{"compound": "La4SbSeTe2", "space_group": "P2/m", "method": "DFT (r2SCAN)", "density of states within about 0.4 eV of the Fermi level [states/eV per atom]": 0.556}
{"compound": "Mo6Nb5Si4V", "space_group": "C2", "method": "DFT (r2SCAN)", "density [g/cm³]": 8.219, "mean distance to the nearest neighbour [Å]": 2.533, "lattice constant a [Å]": 12.11, "lattice constant b [Å]": 7.016, "lattice constant c [Å]": 7.024, "β of the conventional cell [°]": 125.4}
{"compound": "NaCd4P3", "space_group": "R-3m", "system": "(11-20) surface, 10.8 Å film", "method": "PET-OMat-S (machine-learned potential)", "surface energy [J/m²]": 0.47}
{"compound": "In2Mg6Zn", "space_group": "P-62m", "system": "Al-on-Mg substitution (Al(Mg)) (12-fold site), 1 in 18", "method": "DFT (r2SCAN)", "substitution energy [eV]": 0.25}